Computed values

Formula & Space group & System & Functional & Remark & Formation energy [eV per atom] & expt. \\
\hline
K$_{2}$PbBrF$_{6}$ & Fm$\bar{3}$m, No. 225 & - & PBEsol & - & -1.9 & - \\
SrBiCuS$_{3}$ & Cmcm, No. 63 & - & LDA & doubtful: it includes the strain energy of another functional's geometry & -1.0 & - \\
bismuth oxytelluride & I4/mmm, No. 139 & - & vdW-DF-cx & doubtful: it includes the strain energy of another functional's geometry & -1.0 & - \\
CrZn$_{2}$Te$_{3}$ & Imm2, No. 44 & - & PBE & - & -0.2 & - \\
Lu$_{2}$Bi$_{2}$AsCl & P3m1, No. 156 & - & r²SCAN+D3(BJ) & - & -0.7 & - \\
CdHgZn$_{2}$Se$_{4}$ & P3m1, No. 156 & P3m1 atomic arrangement with 10% mixed pairs & PET-OMAD-S (machine-learned potential) & - & -0.5 & - \\
MgPbO$_{3}$ & R3c, No. 161 & - & r²SCAN+rVV10 & - & -1.9 & - \\
TbGd$_{2}$Pd & Pnma, No. 62 & - & PBE+U & - & -0.4 & - \\
BaTiTe$_{3}$ & P6$_{3}$/mmc, No. 194 & - & r2SCAN & - & -1.3 & - \\
Hg$_{3}$Al$_{2}$S$_{6}$ & R3, No. 146 & - & PBEsol & - & -0.6 & - \\
InSbTe3 & C2/m & - & r²SCAN+D3(BJ)-ATM & doubtful: it includes the strain energy of another functional's geometry & -0.2 & - \\
In$_{3}$AsSb$_{2}$ & Imm2, No. 44 & - & PET-MAD-S 1.6+D3(BJ) (machine-learned potential) & - & -0.2 & - \\
Sc3Al2N5 & I4/mmm & - & LDA & - & -1.9 & - \\
In2PBi & P3m1 & - & PBE & - & 0.0 & - \\
L12 Fe3Pt & Pm-3m & - & SevenNet-0 (machine-learned potential) & - & -0.1 & - \\
ScLuAl$_{2}$O$_{6}$ & I$\bar{4}$2m, No. 121 & - & PBEsol & - & -3.2 & - \\
cubic strontium titanate & - & starting symmetry: Pmmm & revPBE & doubtful: it includes the strain energy of another functional's geometry & -2.9 & formation enthalpy = -1672.4 kJ/mol (298 K) \\
ZrTaSi$_{2}$ & P4/mmm, No. 123 & - & r²SCAN+rVV10 & - & -0.4 & - \\
Cs$_{2}$Pb$_{2}$Br$_{3}$I$_{3}$ & Cmmm, No. 65 & - & LAK & doubtful: it includes the strain energy of another functional's geometry & -1.5 & - \\
SiCO$_{4}$ & P4/nbm, No. 125 & - & LDA & doubtful: it includes the strain energy of another functional's geometry & -1.4 & - \\
Li$_{6}$CdCl$_{8}$ & Fm$\bar{3}$m, No. 225 & - & LDA & - & -1.9 & - \\
GeSb2S4 & I-4m2 & - & PET-OMat-S (machine-learned potential) & doubtful: it includes the strain energy of another functional's geometry & -0.1 & - \\
Mg5S4Se & R3m & - & vdW-DF-cx & - & -1.5 & - \\
MgSnPAs & R3m, No. 160 & - & PET-MAD-S 1.6 (machine-learned potential) & - & -0.3 & - \\
HfTiSiGe & Pmma, No. 51 & - & r2SCAN & - & -0.4 & - \\
Ga$_{4}$AlP$_{5}$ & I$\bar{4}$, No. 82 & - & PET-OMat-S (machine-learned potential) & - & -0.5 & - \\
Ag$_{2}$VO$_{3}$ & P2$_{1}$/c, No. 14 & - & PBE+U & - & -1.3 & - \\
BaRu2Bi2 & I4/mmm & - & MACE-MPA-0 (machine-learned potential) & - & -0.1 & - \\
D023 titanium trialuminide & - & - & r2SCAN & doubtful: it includes the strain energy of another functional's geometry & -0.4 & TiAl3 (γ, I4/mmm): formation enthalpy = -142.3 kJ/mol, or -0.3687 eV/atom \\
zinc-blende aluminum antimonide & - & - & LDA & - & -0.2 & formation enthalpy = -50.2 kJ/mol (cubic, 298 K) \\
SnSi$_{4}$C$_{5}$ & I$\bar{4}$m2, No. 119 & - & PBE & - & 0.0 & - \\
Sb$_{2}$AlP$_{3}$ & Cm, No. 8 & - & r²SCAN+rVV10 & doubtful: it includes the strain energy of another functional's geometry & 0.0 & - \\